DFT results

Formula  Symmetry  Method  Net magnetic moment [μB/atom]
Be4Te3Se  P-4m2  r2SCAN  0.0
Sr2Mg3S5  P3  r2SCAN  0.0